DFT results

* F<sub>2</sub>O<sub>2</sub>Sr<sub>2</sub> (C2/m): r2SCAN m*<sub>DOS</sub> (electrons) 2.6 m_e, CB effective density of states at 300 K 1e+20 cm^-3, energy difference between the first and second conduction bands 1.39 eV, effective mass of holes 3.1 m_e, m*<sub>DOS</sub>,h 5.5 m_e, N<sub>v</sub> at 300 K 3.2e+20 cm^-3
* chalcopyrite AlAs<sub>2</sub>Ga (I-42d): r2SCAN m*<sub>DOS</sub> (electrons) 1.1 m_e, CB effective density of states at 300 K 2.7e+19 cm^-3, energy difference between the first and second conduction bands 0.00 eV, effective mass of holes 0.45 m_e, m*<sub>DOS</sub>,h 1.5 m_e, N<sub>v</sub> at 300 K 4.4e+19 cm^-3
* chromium hafnium tin oxide (CrHfSnO<sub>6</sub>) (P-31c): r2SCAN+U m*<sub>DOS</sub> (electrons) 0.87 m_e, CB effective density of states at 300 K 2e+19 cm^-3, separation between the lowest conduction band and the next one of the same spin 0.09 eV, E<sub>CBM</sub>(opposite spin) − E<sub>CBM</sub> 1.98 eV, effective mass of holes 3.3 m_e, m*<sub>DOS</sub>,h 7.0 m_e
* La2CuS4 (P21/c): r2SCAN m*<sub>DOS</sub> (electrons) 4.7 m_e, CB effective density of states at 300 K 2.6e+20 cm^-3, energy difference between the first and second conduction bands 0.00 eV, effective mass of holes 1.5 m_e, m*<sub>DOS</sub>,h 2.5 m_e, N<sub>v</sub> at 300 K 1e+20 cm^-3